Computed values

Calculations on the (001) face of AgCuLa (space group C2/m, no. 12) (film 11.5 angstroms in thickness) with HSE06 yield an electronic DOS in a window of about ±0.2 eV centered on the Fermi energy of 0.524 states/eV per atom.
Calculations on the (110) face of Pd$_4$RuSc$_5$ (space group P4/mmm, no. 123) (film 4.6 angstroms in thickness) with BEEF-vdW yield an electronic DOS in a window of about ±0.2 eV centered on the Fermi energy of 0.735 states/eV per atom.
Calculations on the (110) face of CoIrTi$_4$ (space group P4/mmm, no. 123) (film 8.5 angstroms in thickness) with r2SCAN+rVV10 yield an electronic DOS in a window of about ±0.2 eV centered on the Fermi energy of 0.801 states/eV per atom, a near-E$_F$ spin polarization of 7.84 % and a largest atomic spin magnetic moment of 1.377 Bohr magnetons.
Calculations on Au$_4$BiPd$_5$ (space group P4/mmm, no. 123) with WC yield an electronic DOS in a window of about ±0.2 eV centered on the Fermi energy of 0.429 states/eV per atom.
With TASK, we obtain for the (001) face of MgScZr (space group P4/nmm, no. 129) (film 13.4 angstroms in thickness) an electronic DOS in a window of about ±0.2 eV centered on the Fermi energy of 0.859 states/eV per atom.
Calculations on Ni8Al (space group I4/mmm) with PBEsol yield an electronic DOS in a window of about ±0.2 eV centered on the Fermi energy of 1.345 states/eV per atom, a near-E$_F$ spin polarization of -55.62 %, a Voigt–Reuss–Hill shear modulus of 100.3 GPa, an aggregate Young's modulus Y (VRH) of 261.1 GPa, a C$_{11}$ of 385.0 GPa and a C$_{12}$ of 92.71 GPa.
With HSE12, we obtain for the (110) face of Hf$_3$In$_4$ (space group P4/mbm, no. 127) (film 14.3 angstroms in thickness) an electronic DOS in a window of about ±0.2 eV centered on the Fermi energy of 0.393 states/eV per atom.
Calculations on the (001) face of PdYbZn (space group Pnma, no. 62) (film 3.9 angstroms in thickness) with PBEsol (remark: doubtful: the average over energy may be far from the value at the Fermi level itself, and can even change the other way) yield an electronic DOS in a window of about ±0.2 eV centered on the Fermi energy of 7.897 states/eV per atom.
Calculations on the (11$\bar{2}$0) face of AlCrN$_2$Ti$_4$ (space group P$\bar{6}$m2, no. 187) (film 4.4 angstroms in thickness) with LDA yield an electronic DOS in a window of about ±0.2 eV centered on the Fermi energy of 0.858 states/eV per atom and a largest atomic spin magnetic moment of 0.009 Bohr magnetons.
Calculations on the (100) face of AuBaGeIn$_2$ (space group I4mm, no. 107) (film 7.0 angstroms in thickness) with HSEsol yield an electronic DOS in a window of about ±0.2 eV centered on the Fermi energy of 0.353 states/eV per atom.
With HISS, we obtain for Co$_2$Sn$_3$ (space group P6$_3$/mmc, no. 194) an electronic DOS in a window of about ±0.2 eV centered on the Fermi energy of 0.355 states/eV per atom.
Calculations on a (100)-oriented slab of BIr (thickness ≈ 8 Å, Co substituted for the outermost Ir) with r2SCAN yield an electronic DOS in a window of about ±0.2 eV centered on the Fermi energy of 0.474 states/eV per atom, a near-E$_F$ spin polarization of -16.39 % and a largest atomic spin magnetic moment of 1.242 Bohr magnetons.
Calculations on a (11$\bar{2}$0)-oriented slab of AuCuPdSn$_2$ (approximately 9 Å thick, indexed in the unit cell of the ordered structure) with r2SCAN yield an electronic DOS in a window of about ±0.2 eV centered on the Fermi energy of 0.364 states/eV per atom.
Calculations on a (010) film of Mn2Rh3Ge (about 13 Å thick (on the ordered crystal's own axes)) with PBEsol yield an electronic DOS in a window of about ±0.2 eV centered on the Fermi energy of 0.613 states/eV per atom, a near-E$_F$ spin polarization of 43.45 % and a largest atomic spin magnetic moment of 3.937 Bohr magnetons.
With PBEsol, we obtain for the (11-20) surface of SrPt2Si (space group P6222) (10.3 Å film) an electronic DOS in a window of about ±0.2 eV centered on the Fermi energy of 0.323 states/eV per atom.
With r2SCAN+rVV10, we obtain for YNiSiN (space group P4/nmm) an electronic DOS in a window of about ±0.2 eV centered on the Fermi energy of 0.356 states/eV per atom.